DFT results

FeRhAl2 (space group P-3m1) by r2SCAN -> formation energy per atom -0.6 eV per atom
Ge2NbO6 (space group R-3m) by r2SCAN -> volume 12 Å³ per atom
Sr2NbO4 (space group I4/mmm) by r2SCAN -> calculated E_gap 0.0 eV
FeMoF6 (space group P-3m1) by r2SCAN+U -> ρ 3.44 g/cm³, formation energy with respect to competing phases 37 meV per atom
TiV3Co2AlB12 (space group Imm2), compare: mixture by PBEsol against the same mixture relaxed again -> PBEsol decomposition energy ΔE_decomp (compound minus competing-phase mixture) 19 meV per atom
BaZn4O5 (space group Pca2_1) by r2SCAN -> ρ 5.88 g/cm³, formation energy with respect to competing phases 64 meV per atom, E_coh per atom 4.04 eV per atom
Co3Rh (space group P63/mmc) by r2SCAN -> volume 12 Å³ per atom
BaLaCoRuO6 (space group P2_1), double counting: following, kelvin: 600 by PBEsol+DMFT at 600 K, paramagnetic -> Eg (DMFT, paramagnetic) 1.2 eV, max. long-lived local moment mz (DMFT, PM phase) 2.78 Bohr magnetons, maximum instantaneous local moment along a single axis (DMFT) 2.82 Bohr magnetons